GGA-PBEsol run on Heusler FeCo₂Ge, Ru at the Ge position, 1 of 8 replaced finished: average DOS within approximately ±0.4 eV of the Fermi level = 0.926 states/eV per atom, spin polarisation of the electronic states near the Fermi level = -47.96 %, total spin moment per cell = 41.45 μ_B, max. atomic spin moment m_s = 2.754 μ_B